## TiFe4In [F-43m], Sc substituting for Ti, 1 in 4
BEEF-vdW results
remark: doubtful
density of states within about 0.4 eV of the Fermi level: 0.844 states/eV per atom
spin polarisation near the Fermi level: -18.81 %
net spin moment of the cell: 26.97 μB
largest spin moment on one atom: 2.013 μB

## Mg2WPd9 [P4/mmm], neutral Mg vacancy, 48-atom cell
r2SCAN-L results
density of states within about 0.4 eV of the Fermi level: 0.735 states/eV per atom

## cobalt platinum nickel silicide (CoPtNi₂Si₅) [P3m1], arsenic at the silicon position (site 5 of 5), 1 in every 20 substituted
GGA-PBEsol results
density of states within about 0.4 eV of the Fermi level: 0.390 states/eV per atom

## Cs₂NbBr₂I₄ [I4/mmm]
HSE results
density of states within about 0.4 eV of the Fermi level: 0.330 states/eV per atom

## lanthanum germanide (LaGe₅) [Immm], aluminum at the germanium position (10-fold site), 1 in every 20 substituted
r2SCAN+SOC results
density of states within about 0.4 eV of the Fermi level: 0.391 states/eV per atom

## yttrium iridium germanide (YIrGe) [Pnma], neutral iridium vacancy, 24-atom supercell
HSE results
density of states within about 0.4 eV of the Fermi level: 0.332 states/eV per atom

## Cs2WOCl5 [I4mm]
GGA-PBEsol results
remark: doubtful: the average over energy may be far from the value at the Fermi level itself, and can even change the other way
density of states within about 0.4 eV of the Fermi level: 0.285 states/eV per atom

## gallium aluminum carbide (GaAl₂C) [P6₃/mmc], cadmium at the aluminum position, 1 in every 36 substituted
r²SCAN results
density of states within about 0.4 eV of the Fermi level: 0.235 states/eV per atom

## intermetallic NbAu₂ [I4/mmm]
r²SCAN results
density of states within about 0.4 eV of the Fermi level: 0.659 states/eV per atom

## D022 TiAl₃, antimony at the titanium position, x_Sb = 20%
LDA results
density of states within about 0.4 eV of the Fermi level: 0.403 states/eV per atom

## Fe11Si5 [Pm-3m], Mo substituting for Fe (next to 3 Fe and 5 Si), 1 in 22
r²SCAN results
remark: doubtful
density of states within about 0.4 eV of the Fermi level: 0.666 states/eV per atom
spin polarisation near the Fermi level: -29.41 %
net spin moment of the cell: 36.84 μB
largest spin moment on one atom: 2.822 μB

## intermetallic NiCu₅Al₂ [Fddd], mercury at the aluminum position, 1 in every 8 substituted
r²SCAN results
density of states within about 0.4 eV of the Fermi level: 0.362 states/eV per atom

## intermetallic NbNiAl₂ [P4/mmm], silicon at the aluminum position, 1 in every 16 substituted
r²SCAN results
density of states within about 0.4 eV of the Fermi level: 0.377 states/eV per atom

## tantalum tin selenide (TaSn₄Se₁₀) [P-3m1], arsenic at the selenium position (site 2 of 5), 1 in every 30 substituted
HSE06+D3(BJ) results
density of states within about 0.4 eV of the Fermi level: 0.189 states/eV per atom

## Hf2Zr2C3 [P-1], N substituting for C (next to 3 Hf and 3 Zr), 1 in 12
LDA results
density of states within about 0.4 eV of the Fermi level: 0.349 states/eV per atom

## Pt2Cu3 [C2/m], neutral Cu vacancy (site 2 of 2), 30-atom cell
HSE results
density of states within about 0.4 eV of the Fermi level: 0.351 states/eV per atom